crystal	case	theory	remark	quadrupole coupling C_Q of ¹⁷O [MHz]
amorphous phase of InGaZnO4 (270 K/ps quench)	O atom (bonded to 4 In; 3.70 Å from the defect) at an O vacancy (charge +2; the missing O was bonded to 3 In and 1 Ga; nearest metals In at 2.0 Å, In at 2.2 Å, Ga at 2.8 Å, In at 2.8 Å and In at 3.5 Å)	LAK on r2SCAN geometries	such values missed their lab check; a learned potential made the glass; the structure isn't a minimum in HSE06; includes a lasting rearrangement of the glass	-2.40